Calculated properties

ZnNi12O6(OH)8F6 (#12) / r²SCAN+U / formation energy per atom -1.46 eV/atom
Cu2Ni2Mo3O12 (Pnma) / r²SCAN+U / formation energy per atom -1.57 eV/atom
HgCdO2 (#166) / HSE06 / formation energy per atom -0.69 eV/atom
Ga4Ti7O16 (#166) / r2SCAN / formation energy per atom -2.72 eV/atom
Ta2O5 (#225) / HSE06 / formation energy per atom -2.92 eV/atom; vs experiment: Ta2O5 (phase not stated): formation enthalpy = -2100 kJ/mol (298 K)
YBi3(AsO4)4 (#81) / r²SCAN+rVV10 / formation energy per atom -1.79 eV/atom
La12AuNb3O28 (#6) / HSE06 / formation energy per atom -3.16 eV/atom
CsHf2Te3Se (P21/m) / r²SCAN+rVV10 / formation energy per atom -1.22 eV/atom
Fe7Co9 (#221) / r2SCAN / formation energy per atom -0.18 eV/atom
Ca7Cd4Sb4Te5 (R-3m) / r²SCAN+rVV10 / formation energy per atom -1.25 eV/atom
Ta7PdTe (#129) / rev-vdW-DF2 / formation energy per atom -0.15 eV/atom
CsMoReO7 (#36) / r²SCAN+U+rVV10 / formation energy per atom -1.99 eV/atom
NaAlSnP2 (R3m) / r²SCAN+rVV10 / formation energy per atom -0.49 eV/atom
Be3SeS2 (#36) / HSE06 / formation energy per atom -1.09 eV/atom
MgMn2GaSiTe6 (#159) / r2SCAN / formation energy per atom -0.46 eV/atom
CdCN2 (R-3m) / r²SCAN+rVV10 / formation energy per atom -0.05 eV/atom
Ta2Co2GaAs (#122) / r2SCAN / formation energy per atom -0.46 eV/atom
Sc2Te3 (C2/c) / r2SCAN / formation energy per atom -1.40 eV/atom
Tm2V2O7 (Fd-3m) / HSE06 / formation energy per atom -3.19 eV/atom
BeSiP2 (#33) / r²SCAN+rVV10 / formation energy per atom -0.44 eV/atom
Ti6RhGa (#200) / r2SCAN / formation energy per atom -0.39 eV/atom
CdPt4S5 (I-4m2) / r²SCAN+rVV10 / formation energy per atom -0.49 eV/atom
GaAsO4 (#113) / r²SCAN+rVV10 / formation energy per atom -1.69 eV/atom; vs experiment: GaAsO4 (P3121): formation enthalpy = -240.6 kcal/mol (298 K)
LaYPd6 (#123) / r2SCAN / formation energy per atom -0.85 eV/atom